Task: estimate the r²SCAN+U shifted to the HSE06 gap result for PbCrReO6 in P312.
Answer: computed onset above band gap 0.36 eV, onset of direct absorption at 10 per μm 2.34 eV, direct absorption at 589 nm 0.11 per μm and efficiency of an ideal solar cell 0.5 μm thick by direct absorption 15.8 %

Q: What does r²SCAN shifted to the HSE06 gap give for AgCrTiS4 in I2_12_12_1, no. 24?
A: The computed onset above band gap is 0.14 eV, the onset of direct absorption at 10 per μm is 1.41 eV, the direct absorption at 589 nm is 26 per μm and the efficiency of an ideal solar cell 0.5 μm thick by direct absorption is 21.0 %.

Q: What does r²SCAN+U shifted to the HSE06 gap give for Mn2O3Br in Pnma, no. 62?
A: The computed onset above band gap is 0.25 eV, the onset of direct absorption at 10 per μm is 2.95 eV, the direct absorption at 589 nm is 2.8 per μm and the efficiency of an ideal solar cell 0.5 μm thick by direct absorption is 22.3 %.

Q: What does r²SCAN+U shifted to the HSE06 gap give for GaCrNbO6 in P4_2nm, no. 102?
A: The computed onset above band gap is 0.00 eV, the onset of direct absorption at 10 per μm is 2.28 eV, the direct absorption at 589 nm is 4.8 per μm and the efficiency of an ideal solar cell 0.5 μm thick by direct absorption is 27.2 %.

Q: What does r²SCAN shifted to the HSE06 gap give for Ba2Mn2S5 in C2/m?
A: The computed onset above band gap is 0.01 eV, the onset of direct absorption at 10 per μm is 1.12 eV, the direct absorption at 589 nm is 9.9 per μm and the efficiency of an ideal solar cell 0.5 μm thick by direct absorption is 26.2 %.

Q: What does r²SCAN shifted to the HSE06 gap give for Sr2Bi2O2S3 in C2/m?
A: The computed onset above band gap is 0.15 eV, the onset of direct absorption at 10 per μm is 3.01 eV, the direct absorption at 589 nm is 0.00 per μm and the efficiency of an ideal solar cell 0.5 μm thick by direct absorption is 16.1 %.

Task: estimate the r²SCAN+rVV10 shifted to the HSE06 gap result for PaSBr3 in C2/m, no. 12.
Answer: computed onset above band gap 0.08 eV, onset of direct absorption at 10 per μm 2.83 eV, direct absorption at 589 nm 0.00 per μm and efficiency of an ideal solar cell 0.5 μm thick by direct absorption 8.2 %

Q: What does r²SCAN+rVV10 shifted to the HSE06 gap give for AgAuAl2Te4 in I-42m?
A: The computed onset above band gap is 0.07 eV, the onset of direct absorption at 10 per μm is 2.15 eV, the direct absorption at 589 nm is 8.5 per μm and the efficiency of an ideal solar cell 0.5 μm thick by direct absorption is 29.4 %.